B2N3Sb (Cmcm, #63) by LDA -> calculated bandgap 0.0 eV
Hf2WMoN4 (P4mm), on the lattice of Hf2ZrMoN4 by PBE -> calculated bandgap 0.0 eV